DFT results

Q: What does DFT-LDA give for tetragonal FePt<sub>2</sub>Zn (P4/mmm) ((001) in-plane biaxial strain of -1.2%)?
A: The magnetization M is 0.81 Bohr magnetons per atom.

Task: estimate the r2SCAN+SOC result for tetragonal CoCu<sub>2</sub>Al<sub>3</sub> (P4/mmm).
Answer: magnetization M 0.12 Bohr magnetons per atom

Q: What does optPBE-vdW give for hexagonal ZrMn<sub>6</sub>GaSi<sub>5</sub> (P-6m2)?
A: The magnetization M is 0.77 Bohr magnetons per atom.

Q: What does PBEsol+SOC give for Fe13Ga3 (Amm2) (at 10 GPa)?
A: The magnetization M is 1.77 Bohr magnetons per atom.

Task: estimate the TASK result for trigonal SnVMoS<sub>6</sub> (P3m1) (pressure: 3 GPa).
Answer: magnetization M 0.12 Bohr magnetons per atom

Task: estimate the r2SCAN meta-GGA result for rhombohedral TiV<sub>2</sub>MoO<sub>6</sub> (R3) (remark: doubtful).
Answer: magnetization M 0.20 Bohr magnetons per atom

Q: What does DFT (PBEsol) give for cubic TiFe<sub>4</sub>Ir (F-43m) (ε_[001] = -2.4%, uniaxial)?
A: The magnetization M is 1.11 Bohr magnetons per atom.

Task: estimate the r2SCAN meta-GGA result for tetragonal Mn<sub>4</sub>CoAl<sub>5</sub> (P4/mmm).
Answer: magnetization M 1.00 Bohr magnetons per atom

Task: estimate the HISS result for Ti2TaNbNi2Al10 (I4/mmm).
Answer: magnetization M 0.43 Bohr magnetons per atom

Task: estimate the r2SCAN meta-GGA result for Ba3RuFe2O9 (P-3m1).
Answer: magnetization M 0.77 Bohr magnetons per atom

Q: What does DFT (PBEsol) give for TiFeO3 (R3c)?
A: The magnetization M is 0.80 Bohr magnetons per atom.

Q: What does WC give for monoclinic FeCoC (P2/m) (90° spiral spin structure)?
A: The magnetization M is 0.00 Bohr magnetons per atom.

Q: What does SCAN give for WV3O8 (P2/m) (+3.6% shear strain between [010] and [001])?
A: The magnetization M is 0.35 Bohr magnetons per atom.

Task: estimate the DFT (PBEsol) result for tetragonal LuFe<sub>2</sub>CoC (P4/mmm) (in the ScFe<sub>2</sub>CoC lattice).
Answer: magnetization M 0.05 Bohr magnetons per atom

Q: What does OFR2 give for tetragonal TaNbCo<sub>4</sub>Al<sub>2</sub> (P4/mmm)?
A: The magnetization M is 0.50 Bohr magnetons per atom.

Task: estimate the r2SCAN meta-GGA result for monoclinic Nb<sub>3</sub>VAs<sub>4</sub>Te<sub>4</sub> (C2) (pressure: 6 GPa).
Answer: magnetization M 0.18 Bohr magnetons per atom

Q: What does r2SCAN meta-GGA give for tetragonal Mn<sub>2</sub>Co<sub>4</sub>SiGe (P4/mmm) ((001) in-plane biaxial strain of +1%)?
A: The magnetization M is 1.25 Bohr magnetons per atom.

Task: estimate the HSE06 hybrid DFT result for Mn2Pd4InPb (R-3m).
Answer: magnetization M 1.15 Bohr magnetons per atom

Q: What does DFT (PBEsol) give for TmCuGe (P63mc)?
A: The magnetization M is 0.53 Bohr magnetons per atom.

Task: estimate the LDA+U result for H4CuO2Cl2 (Pmna) (at 7.5 GPa).
Answer: magnetization M 0.11 Bohr magnetons per atom

Q: What does mBEEF give for orthorhombic Rh<sub>3</sub>Co<sub>4</sub>Pt (Pmm2)?
A: The magnetization M is 1.27 Bohr magnetons per atom.

Task: estimate the vdW-DF-cx result for hexagonal Co<sub>7</sub>Ir (P-6m2).
Answer: magnetization M 1.35 Bohr magnetons per atom

Task: estimate the DFT-LDA result for ZnFeIr2 (Fm-3m).
Answer: magnetization M 1.00 Bohr magnetons per atom

Task: estimate the SOGGA result for cubic VCrMnGe (F-43m) (remark: doubtful).
Answer: magnetization M 0.48 Bohr magnetons per atom